compound	space group	case	method	remark	γ_surf [J/m^2]
tin telluride (SnTe₅)	P2/m	(100) facet, film thickness 21.9 Å	optPBE-vdW	doubtful: it includes the strain energy of another functional's geometry	0.4
Ag5Cu3	I4mm	(100) surface, 5.9 Å film	EAM (force field)	-	1.0
Ta-Co compound TaCo	Cmcm	(010) facet, film thickness 8.3 Å	HISS	doubtful: it includes the strain energy of another functional's geometry	3.1
ZrNb2C2	Immm	(100) surface, 4.8 Å film	r2SCAN+SOC	-	3.2